First-principles data

Formula, Case, Theory, Remark, Zn 2p core-level shift (CLS) from the mean Zn binding energy in the pristine film [eV]
amorphous GaZnO_x (Ga/Zn = 1/5), "Zn atom (with a share of the trapped electrons; neighbours O at 1.92, 1.99 and 2.26 Å; nearest metal Zn at 2.49 Å; 3.47 Å from the defect) at interstitial H (charge -1; as a hydroxyl; nearest metals Zn at 2.4 Å, Zn at 2.4 Å, Zn at 2.5 Å, Ga at 2.6 Å and Zn at 2.8 Å)", HSE06 ΔSCF on r²SCAN geometries, "not checked against measurements; a learned potential made the glass; metals trap two of the electrons, and in HSE06 such forms are almost never as stable as charge +1; without the cell's charged background, about 0.2 eV higher per unit of positive charge", -0.09